DFT results

| Formula | Space group | System | Theory | E_form [eV] |
|---|---|---|---|---|
| CaSnSiO₅ | C2/c | neutral oxygen vacancy (V_O), O-rich | r²SCAN | 3.74 |
| Ba₂CuMoO₆ | I4/mmm | neutral oxygen vacancy (V_O), O-rich | r2SCAN+U | 2.96 |
| ScNiRu | Imma | neutral nickel vacancy (V_Ni), Ni-rich | r²SCAN | 2.03 |
| alpha-NaFeO2-type SrHfN₂ | R-3m | neutral nitrogen vacancy (V_N), N-rich | r²SCAN | 2.61 |
| Ni₂Th₂CmN₅ | Immm | neutral nitrogen vacancy (V_N), N-rich | r²SCAN | 0.16 |
| K4CdBeO4 | I222 | neutral Cd vacancy, Cd-rich | r²SCAN | 2.63 |
| NaSrBi₂O₆ | Pmc2₁ | neutral oxygen vacancy (V_O), O-rich | PBEsol | 1.01 |
| CrVO5 | C2 | neutral O vacancy, O-rich | r2SCAN+U | 0.81 |
| AlVO₄ (aluminium orthovanadate) | P-1 | neutral oxygen vacancy (Vac_O), O-rich | r²SCAN | 4.19 |
| dolomite-type MgSn(BO₃)₂ | - | neutral oxygen vacancy (V_O), O-rich | r²SCAN | 5.67 |
| NaY2GaSe4 | C2/m | neutral Se vacancy, Se-rich | r2SCAN+rVV10 | 4.51 |
| orthorhombic strontium tin oxide | Pnma | neutral oxygen vacancy (V_O), O-rich | r²SCAN | 4.70 |
| Bi₂Zr₂S₇ | R-3m | neutral sulfur vacancy (V_S), S-rich | r2SCAN+rVV10 | 1.45 |
| SnMo₆Se₈ | R-3 | neutral selenium vacancy (V_Se), Se-rich | r2SCAN+rVV10 | 2.24 |
| AlAsO₄ (aluminum orthoarsenate) | P3₁21 | neutral oxygen vacancy (V_O), O-rich | r²SCAN | 3.45 |
| HfGeS₄ | P2/m | neutral sulfur vacancy (V_S), S-rich | r2SCAN+rVV10 | 1.73 |
| Ca₂CdAs₂ | Cmc2₁ | neutral cadmium vacancy (V_Cd), Cd-rich | r²SCAN | 2.23 |
| rosiaite-type manganese(II) antimonate | - | neutral oxygen vacancy (V_O), O-rich | r2SCAN+U | 3.84 |
| Sr₂CdAs₂ | Cmc2₁ | neutral cadmium vacancy (V_Cd), Cd-rich | r²SCAN | 2.29 |
| Tl₃InCl₄ | Im-3m | neutral chlorine vacancy (V_Cl), Cl-rich | r2SCAN+rVV10 | 3.35 |
| BaCu₂MnO₆ | R-3 | neutral oxygen vacancy (V_O), O-rich | r2SCAN+U | 2.11 |
| cubic BaSnO3 | Pm-3m | neutral O vacancy, O-rich | r²SCAN | 4.41 |
| double perovskite Ba₂MnMoO₆ | - | neutral oxygen vacancy (V_O), O-rich | r2SCAN+U | 4.22 |
| beta-sodium manganese(III) oxide | - | neutral oxygen vacancy (V_O), O-rich | r2SCAN+U | 4.24 |